DFT results

C2 P1 Ta4 Zn1 [P-6m2], substitutional Ga impurity at the Zn site, substitution level 1/4 / PBEsol / substitution energy -0.7 eV
lead diselenide (PbSe2) [I4/mcm], (100) facet, 6.4 Å thick / PBEsol / surface energy 0.4 J/m²
ordered MgSe0.5Te0.5 [R3m] / LDA (remark: doubtful: it includes the strain energy of another functional's geometry) / formation energy -1.0 eV per atom
C1 Ta1 Zr1 [P2/m] / PET-MAD-S 1.6 (machine-learned potential) / energy of mixing from Zr2C and Ta2C in the P-3m1 structure 32.92 meV/atom
Ca1 Pd2 Sn1 [P63/mmc], substitutional Zn impurity at the Sn site, substitution level 1/8 / SevenNet-l3i5 (machine-learned potential) / substitution energy 0.5 eV
Sc6As2S [C2/m], (110) surface, 3.5 Å film / HSE06 / work function 2.9 eV
Al3 Nb2 Ru1 [P63/mmc] / r2SCAN / formation energy -0.5 eV per atom
Pu2Pt [Pnma], (001) surface, 13.8 Å film / PBEsol / surface energy 1.2 J/m²
ordered Ta1.75Nb0.25C [P3m1], substitutional B impurity at the C site (site 4 of 4), 25% B-doped / LDA / calculated gap between filled and empty levels 0.000 eV
Pt5In2 [Cccm], (010) surface, 12.2 Å film / HSE06 / calculated band gap 0.0 eV
La3 Pd1 Zn1, (110) surface slab, about 10 Å thick, orientation given in the ordered crystal's axes, with neodymium in place of the outermost lanthanum / PBEsol / density of states within about 0.2 eV of the Fermi level 1.464 states/eV per atom / spin polarisation near the Fermi level 30.58 % / largest spin moment on one atom 3.514 μB
Ba2 Cd2 Cu2 S5 [C2/m] / BEEF-vdW / electron effective mass 0.25 electron masses
Ga2 In2 La3 [C2/m] / PET-OMat-S (machine-learned potential) / shear modulus (Hill average) 25.35 GPa / Young's modulus (Hill average) 64.73 GPa / Poisson's ratio (Hill average) 0.277 / longitudinal speed of sound in a polycrystal 3.572 km/s / transverse speed of sound in a polycrystal 1.986 km/s / elastic Debye temperature 214.3 K
magnesium boronitride (Mg3BN3) [P4/mmm], substitutional Re impurity at the Mg site (4-fold site), substitution level 1/24 / PBEsol+SOC (remark: doubtful: the moment doesn't fit the electron count, so bands are partly filled on this k-mesh) / net spin moment of the cell 1.157 μB / largest spin moment on one atom 0.753 μB / largest orbital moment on one atom, in size 0.280 μB
Cd1 S1 Te3 Zn3 [Pmm2] / r2SCAN / lattice constant a 4.263 Å / lattice constant b 8.642 Å / lattice constant c 5.980 Å
Ti2Ru3Ga [P-3m1], (10-10) surface, 11.1 Å film / rev-vdW-DF2 / density of states within about 0.2 eV of the Fermi level 0.476 states/eV per atom
Cl3 Cs1 Pd1 [Ibam] / r2SCAN / volume 32 Å³ per atom
Al1 Bi2 Ga1 O16 V4 [P1] / HSE06 / calculated band gap 3.1 eV
neptunium diantimonide (NpSb2) [Cmce] / SOGGA / magnetic moment 1.2 μB per atom
Al3 Fe1 Ir4 [P4/mmm], neutral Al monovacancy (site 2 of 3), supercell size: 32 atoms, reference: pure elements / r2SCAN+rVV10 / formation energy 2.5 eV
avogadrite (potassium borofluoride) [Pnma], (100) facet, 13.0 Å thick / LDA / ionization energy 8.2 eV
C2 N2 Ta1 Zr3 [R-3m], neutral C monovacancy, supercell size: 32 atoms, reference: pure elements / r2SCAN / formation energy 1.4 eV
trirutile MgBi2O6, substitutional Zr impurity at the Bi site, substitution level 1/8 / GAM / substitution energy -5.1 eV
Zr3Ge2SiN8 [Imm2], neutral N vacancy (next to 1 Ge and 3 Zr), 28-atom cell, from the pure elements / SevenNet-l3i5 (machine-learned potential) / formation energy 2.2 eV